Simulation summary

Sc5HfN6 [C2/m] / DFT-r2SCAN / density of states at the Fermi level with spin-orbit coupling: 0.13 per eV per atom / cohesive energy E_c including the spin-orbit interaction: 6.76 eV atom⁻¹
monoclinic ordered HfTe₁.₅S₀.₅ [C2/m] / r²SCAN+rVV10 / C44: 23.9 GPa / C55: 22.5 GPa / C66: 17.3 GPa / C15: -11.2 GPa / C25: -6.1 GPa / C35: -21.1 GPa
orthorhombic Zn₃AuAg₂ [Fmmm] / DFT-r2SCAN / product of resistivity and electron mean free path along the least favourable axis: 13.6 ×10⁻¹⁶ Ω m²
tetragonal Ni₂Sc₅Sb [I4/mcm] / DFT-r2SCAN / formation energy from the elements: -0.57 eV atom⁻¹
orthorhombic SnSc₃ [Pmmn] / DFT-r2SCAN / nearest-neighbour Sc–Sc distance: 3.03 Å / d_NN(Sc–Sn): 3.08 Å
tetragonal RuFeSrAs₂ [I4̄m2] / DFT-r2SCAN / volume: 19.7 Å³/atom
YMg4Au2 [P42/mnm] / DFT-r2SCAN / unscreened intraband plasma energy: 4.62 eV / minimum unscreened plasma energy over polarizations: 4.07 eV / position of the lowest plasmon resonance: 11.49 eV / −Re(ε)/Im(ε) at a wavelength of 633 nm: 1.2 / solar absorptance of an opaque sample: 27 % / visible light transmittance of a 10 nm film: 32 %
LuTeI [P3m1] / DFT-HSE06 / calculated minimum direct band gap: 3.29 eV / calculated band gap with SOC: 2.23 eV / calculated spin-orbit-corrected direct band-gap energy: 3.11 eV